ωB97X-D3(BJ) run on complex of RhH(CO)2 with SiH3SiH2Cl formed when RhCl(CO)2 and Si2H6 exchange ligands in the gas phase, multiplicity = 1 finished: Si-Cl bond distance (bond that forms during the reaction) = 2.08 angstrom, Mayer bond order for the silicon–chlorine bond established in the course of the reaction = 1.06
ωB97X-D3(BJ) run on gas-phase oxidative addition of SiH2Cl2 to Ru(C6H6) to form Ru(SiH2Cl)(C6H6)Cl finished: r(Si-Cl) for the reacting bond of reactant 2 = 2.04 angstrom, Mayer's bond order for the reacting silicon-chlorine bond in the second-listed reactant = 1.18, Hirshfeld charge on Si in the second reactant = 0.35 e
ωB97X-D3(BJ) run on gaseous SiCl3(SH), name: trichloro(sulfanyl)silane finished: r(Si-Cl) (center to ligand) = 2.023 angstrom, R_Si–S = 2.097 angstrom, smallest ∠(Cl–Si–Cl) = 107 degrees, largest ∠Cl–Si–Cl = 110 degrees, smallest Cl–Si–S bond angle = 106 degrees, largest ∠Cl–Si–S = 112 degrees
ωB97X-D3(BJ) run on gas-phase reaction SiCl3(CH2CH2CH3) + Si(OCH3)(OSiH3)3 → Si(OSiH3)3(OSiCl2(CH2CH2CH3)) + CH3Cl, second reactant: a molecular model of a methoxy group; surface modeled: silica finished: first reactant's reacting Si–Cl bond length = 2.04 angstrom, MBO(Si–Cl) for the reacting bond in the first reactant = 1.20, Si partial charge in the first reactant (Hirshfeld scheme) = 0.36 e, r(C-O) for the reacting bond of reactant 2 = 1.42 angstrom, Mayer's bond order for the reacting carbon-oxygen bond in the second-listed reactant = 0.87, Hirshfeld charge on C in the second reactant = -0.02 e
ωB97X-D3(BJ) run on metathesis reaction SiH(CH3)3 + SiH2Cl2 → SiCl(CH3)3 + SiH3Cl in the gas phase finished: length of the newly formed Si–Cl bond in the first product = 2.08 angstrom, Si–Cl Mayer bond order in the first product (new bond) = 1.09, Si Hirshfeld charge (first product) = 0.39 e, Si–H internuclear separation for the new bond in the second-listed product = 1.48 angstrom, Mayer's bond order for the new silicon-hydrogen bond in the second-listed product = 0.95, Hirshfeld charge of the silicon atom in the second product = 0.34 e
ωB97X-D3(BJ) run on gaseous SiClBr3⁻, doublet, anion of: tribromochlorosilane finished: R_Si–Cl = 2.101 angstrom, minimum center–ligand bond length r(Si–Br) = 2.277 angstrom, largest Si–Br separation between centre and ligand = 2.428 angstrom, smallest ∠(Br–Si–Br) = 99 degrees, largest ∠Br–Si–Br = 152 degrees, smallest Br–Si–Cl bond angle = 98 degrees
ωB97X-D3(BJ) run on the transition state of the gas-phase reaction SiCl3(CH2CH2CH3) + cyclo[OSiH2OSiH2OSiH2OSiH2] → SiCl2(CH2CH2CH3)(OSiH2OSiH2OSiH2OSiH2Cl), singlet path; second reactant: a molecular model of a siloxane ring of four Si; surface modeled: silica finished: r_Si–Cl (breaking bond) = 2.64 angstrom, Mayer bond order of the breaking Si–Cl bond = 0.37, r_Si–O (breaking bond) = 1.83 angstrom, Mayer bond order of the breaking Si–O bond = 0.63, r_Si–O (forming bond) = 1.74 angstrom, BO_Mayer(Si–O) of the forming bond = 0.84
B3LYP-D4/C-PCM run on second transition state in the aqueous cleavage of the Si-Cl bond of Si(OSiH3)(OH)2-Cl (a cluster model of SiO2 with leftover Cl) by HF2⁻, 3 further explicit waters, etchant at 1 mol/L, associative path; at this point: Si-Cl breaks finished: Si–Cl_LG distance (LG: leaving group) = 2.725 angstrom, imaginary frequency (absolute value) = 126 cm^-1
ωB97X-D3(BJ) run on pre-reaction complex of the gas-phase reaction WCl5 + SiF(OSiH3)3 → WCl4F + SiCl(OSiH3)3, doublet; second reactant: a molecular model of a fluoride; surface modeled: silica finished: Si-Cl bond distance (bond that forms during the reaction) = 3.34 angstrom, Mayer bond order for the silicon–chlorine bond established in the course of the reaction = 0.05
ωB97X-D3(BJ) run on formation of GeCl3 and SiH3Cl from GeCl4 and SiH3 via gas-phase abstraction finished: Si–Cl internuclear separation for the new bond in the second-listed product = 2.05 angstrom, Mayer's bond order for the new silicon-chlorine bond in the second-listed product = 1.13, Hirshfeld charge of the silicon atom in the second product = 0.34 e
ωB97X-D3(BJ) run on gas-phase protonolysis TS for SiHCl3 + CH3OH → SiHCl2OCH3 + HCl, singlet-state reaction finished: r_Si–Cl (breaking bond) = 2.57 angstrom, Mayer bond order of the breaking Si–Cl bond = 0.53, r_H–O (breaking bond) = 1.07 angstrom, Mayer bond order of the breaking H–O bond = 0.63, r_Si–O (forming bond) = 1.76 angstrom, BO_Mayer(Si–O) of the forming bond = 0.82
ωB97X-D3(BJ) run on the reactant complex of the gas-phase reaction SiCl3(CH2CH2CH3) + Si(NH2)(OSiH3)3 → SiCl2(NH2)(CH2CH2CH3) + SiCl(OSiH3)3, singlet; second reactant: a molecular model of an amino group on oxide; surface modeled: silicon oxynitride finished: Si-Cl bond distance (bond that forms during the reaction) = 3.72 angstrom, Mayer bond order for the silicon–chlorine bond established in the course of the reaction = 0.03
B3LYP-D4/C-PCM run on the second transition state in the aqueous cleavage of the Si-Cl bond of SiCl2(OH)-Cl by F⁻, 3 further explicit waters, etchant at 1 mol/L, associative path; at this point: Si-Cl breaks finished: Si–Cl_LG distance (LG: leaving group) = 2.510 angstrom, imaginary frequency (absolute value) = 73 cm^-1
ωB97X-D3(BJ) run on TS for the homogeneous vapor-phase exchange of ligands that converts GeCl4 and Si2H6 into GeHCl3 and SiH3SiH2Cl, singlet-state reaction finished: r_Si–Cl (forming bond) = 2.48 angstrom, BO_Mayer(Si–Cl) of the forming bond = 0.51
ωB97X-D3(BJ) run on gaseous SiCl2(NMe2), name: dichloro(dimethylamido)silicon finished: r(Si-Cl) (center to ligand) = 2.065 angstrom, R_Si–N = 1.707 angstrom, angle Cl-Si-Cl = 109 degrees, Cl-Si-N bond angle = 108 degrees
B3LYP-D4/C-PCM run on intermediate in the aqueous cleavage of the Si-Cl bond of Si(SiH3)3-Cl (a cluster model of silicon after a halogen's etch) by water (helped by H3PO4), 3 further explicit waters, etchant at 1 mol/L, associative path; at this point: adduct finished: Si–Cl_LG distance (LG: leaving group) = 2.543 angstrom, Si-O bond length (entering group) = 1.935 angstrom, angle between the newly bound group and the leaving group at the reaction center = 177 degrees
PBE0-D3(BJ) run on gaseous SiClI3 finished: R(Si-Cl) = 2.04 angstrom, R(Si-I) = 2.42 angstrom
ωB97X-D3(BJ) run on TS for the homogeneous vapor-phase exchange of ligands that converts CuCl and SiH2Cl2 into CuH and SiHCl3, singlet-state reaction finished: r_Si–Cl (forming bond) = 2.58 angstrom, BO_Mayer(Si–Cl) of the forming bond = 0.42
ωB97X-D3(BJ) run on pre-reactive complex for MoOCl4 + cyclo-(OSiH2OSiH2) → MoO(OSiH2OSiH2Cl)Cl3 (gas phase), singlet; second reactant: a molecular model of a siloxane ring of two Si; surface modeled: silica finished: Si-Cl bond distance (bond that forms during the reaction) = 3.22 angstrom, Mayer bond order for the silicon–chlorine bond established in the course of the reaction = 0.06
B3LYP-D4/C-PCM run on first transition state in the aqueous cleavage of the Si-Cl bond of SiCl2(OH)-Cl by F⁻, 3 further explicit waters, etchant at 1 mol/L, associative path; at this point: Si-F forms finished: Si–Cl_LG distance (LG: leaving group) = 2.099 angstrom, imaginary frequency (absolute value) = 190 cm^-1, length of the partially formed Si-F bond = 2.415 angstrom, angle θ between the incipient bond and the bond to the leaving group (LG) = 173 degrees
ωB97X-D3(BJ) run on the transition state of the gas-phase insertion SiCl4 + SiF2 → SiCl3SiClF2, singlet path finished: r_Si–Cl (breaking bond) = 2.18 angstrom, Mayer bond order of the breaking Si–Cl bond = 0.85, forming Si–Si bond length = 2.49 angstrom, Mayer BO (Si-Si, forming) = 0.68, r_Si–Cl (forming bond) = 2.44 angstrom, BO_Mayer(Si–Cl) of the forming bond = 0.51
ωB97X-D3(BJ) run on prereaction adduct in the vapor-phase silylation AlCl3 + Si2H6 → Al(SiH3)Cl2 + SiH3Cl, multiplicity = 1 finished: Si-Cl bond distance (bond that forms during the reaction) = 3.51 angstrom, Mayer bond order for the silicon–chlorine bond established in the course of the reaction = 0.03
ωB97X-D3(BJ) run on the transition state of the gas-phase ligand exchange HfCl4 + Si2H6 → HfHCl3 + SiH3SiH2Cl, singlet path finished: r_Si–Cl (forming bond) = 2.27 angstrom, BO_Mayer(Si–Cl) of the forming bond = 0.73
ωB97X-D3(BJ) run on gaseous SiCl3⁺, singlet, cation of: silicon trichloride finished: r(Si-Cl) (center to ligand) = 1.942 angstrom, angle Cl-Si-Cl = 120 degrees
ωB97X-D3(BJ) run on gaseous SiCl2(C2H4)⁺, doublet, cation of: dichloro(ethylene)silicon finished: r(Si-Cl) (center to ligand) = 1.966 angstrom, minimum center–ligand bond length r(Si–C) = 1.947 angstrom, largest Si–C separation between centre and ligand = 1.955 angstrom, C2H4-Si-Cl angle = 120 degrees, angle Cl-Si-Cl = 119 degrees
ωB97X-D3(BJ) run on gaseous SiCl2(C2H4), name: dichloro(ethylene)silicon finished: r(Si-Cl) (center to ligand) = 2.028 angstrom, r(Si-C) (center to ligand) = 1.809 angstrom, C2H4-Si-Cl angle = 125 degrees, angle Cl-Si-Cl = 110 degrees
ωB97X-D3(BJ) run on pre-reaction complex of the gas-phase reaction SiCl3(CH2CH2CH3) + Si(OH)(OSiH3)3 → Si(OSiH3)3(OSiCl2(CH2CH2CH3)) + HCl, singlet; second reactant: a molecular model of a lone silanol; surface modeled: silica finished: silicon–chlorine distance for the bond that the reaction cleaves = 2.05 angstrom, Mayer bond order of the Si–Cl bond broken in the reaction = 1.16, hydrogen–oxygen distance for the bond that the reaction cleaves = 0.96 angstrom, Mayer bond order of the H–O bond broken in the reaction = 0.92, Si-O bond distance (bond that forms during the reaction) = 3.58 angstrom, Mayer bond order for the silicon–oxygen bond established in the course of the reaction = 0.03
PBE0-D3(BJ) run on gaseous SiCl2(OH2) finished: distance from the central Si to the ligand Cl atom = 2.144 angstrom, distance from the central Si to the ligand O atom = 2.090 angstrom, intrinsic atomic orbital charge on the central Si = 0.58 e, q_Bader(Si), central atom = 1.53 e
ωB97X-D3(BJ) run on saddle point on the gas-phase reaction path from SiCl(CH3)3 + Si(OH)(OSiH3)3 to Si(CH3)3(OSi(OSiH3)3) + HCl, singlet path; second reactant: a molecular model of a lone silanol; surface modeled: silica finished: r_Si–Cl (breaking bond) = 2.37 angstrom, Mayer bond order of the breaking Si–Cl bond = 0.70, r_H–O (breaking bond) = 0.99 angstrom, Mayer bond order of the breaking H–O bond = 0.81, r_Si–O (forming bond) = 2.04 angstrom, BO_Mayer(Si–O) of the forming bond = 0.49
ωB97X-D3(BJ) run on transition state of the gas-phase ligand exchange MoO2Cl2 + SiH3N(CH3)2 → MoO2(N(CH3)2)Cl + SiH3Cl, singlet-state reaction finished: r_Si–Cl (forming bond) = 2.15 angstrom, BO_Mayer(Si–Cl) of the forming bond = 0.85
B3LYP-D4/C-PCM run on the third transition state in the aqueous cleavage of the Si-Cl bond of SiCl2(OH)-Cl by acid hydrolysis with H3O⁺, 3 further explicit waters, etchant at 1 mol/L, associative path; at this point: Si-Cl breaks finished: Si–Cl_LG distance (LG: leaving group) = 2.612 angstrom, imaginary frequency (absolute value) = 120 cm^-1
ωB97X-D3(BJ) run on metathesis reaction SiH2Cl2 + AlH3 → SiH3Cl + AlH2Cl in the gas phase finished: first reactant's reacting Si–Cl bond length = 2.04 angstrom, MBO(Si–Cl) for the reacting bond in the first reactant = 1.18, Si partial charge in the first reactant (Hirshfeld scheme) = 0.35 e, r(Al-H) for the reacting bond of reactant 2 = 1.59 angstrom, Mayer's bond order for the reacting aluminum-hydrogen bond in the second-listed reactant = 0.95, Hirshfeld charge on Al in the second reactant = 0.49 e